Computed values

[r2SCAN meta-GGA] crystalline HfWN₂ electrode on a-Al₂O₃ (remark: a learned potential made the glass): Φm of the separated electrode = 4.382 eV, rigid work of separation = 1.206 J/m^2
[r2SCAN meta-GGA] largely disordered Ta₃Ba electrode on a-Al₂O₃, with 7 O/nm² at the interface (remark: a learned potential made the glass): Φm of the separated electrode = 2.621 eV
[r2SCAN meta-GGA] crystalline TaWC2 on amorphous HfO2 with 7 O/nm² between them (remark: a learned potential made the glass): Φm of the separated electrode = 5.476 eV
[r2SCAN meta-GGA] NbOs electrode on a-ZrO₂ (remark: a learned potential made the glass): Φm of the separated electrode = 3.912 eV, rigid work of separation = 3.212 J/m^2
[r2SCAN meta-GGA] CrIr electrode on a-Al₂O₃ (remark: a learned potential made the glass): Φm of the separated electrode = 4.492 eV, rigid work of separation = 2.052 J/m^2
[r2SCAN meta-GGA] crystalline Ta3YN4 on amorphous Al2O3 with 7 O/nm² between them (remark: a learned potential made the glass): Φm of the separated electrode = 4.179 eV
[r2SCAN meta-GGA] In₃Cu electrode on a-HfO₂ (remark: a learned potential made the glass): Φm of the separated electrode = 4.026 eV, rigid work of separation = 0.395 J/m^2
[r2SCAN meta-GGA] Ir₃Co electrode on a-ZrO₂ (remark: a learned potential made the glass): Φm of the separated electrode = 5.041 eV, rigid work of separation = 2.047 J/m^2
[r2SCAN meta-GGA] crystalline NbTaC₂ electrode on a-Al₂O₃ (remark: a learned potential made the glass): Φm of the separated electrode = 3.670 eV, rigid work of separation = 1.370 J/m^2
[r2SCAN meta-GGA] Mn₃Hf electrode on a-HfO₂ (remark: a learned potential made the glass): Φm of the separated electrode = 3.678 eV, rigid work of separation = 3.643 J/m^2
[r2SCAN meta-GGA] largely disordered Mg3V on amorphous HfO2 with 2 O/nm² between them (remark: a learned potential made the glass): Φm of the separated electrode = 3.652 eV, rigid work of separation = 2.779 J/m^2
[r2SCAN meta-GGA] IrNi electrode on a-HfSiO₄ (remark: a learned potential made the glass): Φm of the separated electrode = 4.698 eV, rigid work of separation = 1.123 J/m^2